DFT results

At the MN12-L level, HfGeO4 (I41/a) (+2.4% biaxial strain in the (110) plane) shows an optical absorption threshold at 10 per micron of 5.461 eV, a reflectivity at 589 nm of 11.87 %, a refractive index at 589 nm of 2.051, an extinction coefficient κ (λ = 589 nm) of 0.000, a refractive index at 193 nm of 2.541 and an extinction coefficient κ (λ = 193 nm) of 0.388.

At the MACE-MPA-0 (machine-learned potential) level, IrCo3CuAl3 (P4mm, No. 99) shows a C44 of 113.6 GPa and a Poisson's ratio νH in the Hill approximation of 0.334.